DFT results

WC gives W2TaAl3 (space group Cmmm) (remark: doubtful: it includes the strain energy of another functional's geometry) an energy of formation of -0.1 eV per atom.
DFT-r2SCAN gives monoclinic ordered AlSiAs0.75P0.25 (space group Cm, no. 8) an energy of formation of -0.4 eV per atom.
DFT-PBEsol gives triclinic Na2InSbIBr5 (space group P1, no. 1) an energy of formation of -1.1 eV per atom.
LAK predicts that tetragonal LaNiGa3 (space group I4mm, no. 107) has an energy of formation of -0.6 eV per atom.